First-principles data

Calculations on an O atom (neighbours Ga at 1.82 Å (which has 4 O), Zn at 2.08 Å (4 O), Zn at 2.09 Å (4 O), In at 2.26 Å (4 O); 2.1 Å from the defect) at an O vacancy (charge 0; the missing O was bonded to 1 In and 2 Ga; nearest metals In at 1.6 Å, Ga at 1.7 Å, Ga at 2.2 Å, Zn at 3.4 Å and Zn at 3.5 Å) in amorphous 2:1:1 indium-gallium-zinc oxide (1 eV broadening applied, energy calibrant: measured ZnO peak) with r²SCAN with a full core hole (remark: such values missed their lab check; a learned potential made the glass) yield an onset of the O K-edge absorption (where the cross-section reaches 0.25 Mb) of 531.89 eV, a centroid of the O K-edge absorption (over 528 to 548 eV) of 538.83 eV, a peak energy of the O K-edge absorption (1st of 4 peaks) of 533.8 eV, a peak energy of the O K-edge absorption (2nd of 4 peaks) of 538.1 eV, a peak energy of the O K-edge absorption (3rd of 4 peaks) of 542.7 eV and a peak energy of the O K-edge absorption (4th of 4 peaks) of 546.7 eV. With RPBE//rev-vdW-DF2, we obtain for CH3O adsorbed on Ir(111) precovered with 3.9 CO per nm² (1.03 nm² cell) (remark: the same calculation in rev-vdW-DF2 missed its lab check on clean surfaces) a formation energy (against CH4(g), H2O(g) and H2(g)) of 2.20 eV and a change in adsorption energy from the clean surface (positive if weaker) of 0.21 eV. Calculations on a surface F atom (bonded to Si of the adsorbate; 1.3 Å above the adsorbate-free surface's top heavy atom) beside reacted SiH2I2 (split into FH2ISi (with F from the slab, with no bond to the surface) and I (on Ti)) on fluorinated anatase TiO2(101), with 5.2 terminal F and 5.2 bridging F per nm² (surface coverage 0.86 nm⁻²) with HSE06 ΔSCF on r²SCAN+rVV10 geometries (remark: its lab check passed, but had no case like this; other products may be lower) yield a core-level F 1s binding energy (from the vacuum level of the adsorbate-free surface, calibrated to one measured line) of 692.16 eV. With r²SCAN with semicore states, we obtain for an In atom (bonded to 6 O at 2.01 to 2.38 Å) in amorphous In-Ga-O with In:Ga = 3:1 (pristine, quenched model 5) (remark: such values missed their lab check, which had only other elements; a learned potential made the glass) a quadrupole coupling C_Q of ¹¹⁵In of -336 MHz. With transition-state theory on RPBE//r²SCAN+rVV10, we obtain for the reaction O-W(NtBu)2(NMe2)* + H2 → O-WH(NtBu)2* + HNMe2 (co-reactant's ligand exchange; following O-H* + W(NtBu)2(NMe2)2 → O-W(NtBu)2(NMe2)* + HNMe2; the grafted W is bonded to one O of the surface) on α-cristobalite SiO2(101) with 4.9 single silanols per nm² (1.63 nm² cell) (remark: r2SCAN+rVV10 missed its lab check on barriers) a log10 of the rate of crossing the barrier in s⁻¹ (from the gas at 1 Torr, per free site, 100 °C) of -20.2, a log10 of the rate of crossing the barrier in s⁻¹ (from the gas at 1 Torr, per free site, 200 °C) of -15.2, a log10 of the rate of crossing the barrier in s⁻¹ (from the gas at 1 Torr, per free site, 300 °C) of -11.9 and a log10 of the rate of crossing the barrier in s⁻¹ (from the gas at 1 Torr, per free site, 400 °C) of -9.6. Calculations on TaAl3 (I4/mmm, No. 139) (D0₂₂, compression along [110] with every stress except the axial one relaxed) with PBEsol (remark: past the first instability in r2SCAN) yield a true compressive stress (at 26% compressive strain) of 265.0 GPa, a true compressive stress (at 28% compressive strain) of 313.7 GPa and a true compressive stress (at 30% compressive strain) of 367.0 GPa. Calculations on the reaction Rh(MeCp)(chd)* → Rh(chd)* + (MeCp)* on Rh(100) (chd: 1,3-cyclohexadiene) with r²SCAN+rVV10//rev-vdW-DF2 (remark: the same calculation in rev-vdW-DF2 missed its lab check; the path may rise further; only an estimate, as no saddle converged) yield an energy of the transition state relative to the gas-phase reactant of -1.97 eV. With r²SCAN+rVV10, we obtain for lithium replacing molybdenum (LiMo) in 2H-MoSe2 a Bader charge of the Li atom (defect charge +1) of 0.87 e, a Bader charge of the Li atom (defect charge 0) of 0.87 e, a Bader charge of the Li atom (defect charge -1) of 0.87 e and a Bader charge of the Li atom (defect charge -2) of 0.87 e.